Calculated properties

Formula & Space group & Theory & Formation energy [eV per atom] \\
\hline
La2YHfAs4 & P2/m & r2SCAN+rVV10 & -1.65 \\
Hf2Ni2Ir & P4/mbm & r2SCAN & -0.64 \\
BaAlH4I & C2/m & r2SCAN & -0.66 \\
NaInGe & F-43m & r2SCAN & -0.21 \\
Ba2AgZn2Al & Ibam & r2SCAN & -0.22 \\
Ag2Cr3TaS8 & P2221 & r2SCAN & -0.88 \\
Na2CrSb2S6 & C2/m & r2SCAN & -0.77 \\
Y4Ni3Zn & Pmm2 & r2SCAN & -0.36 \\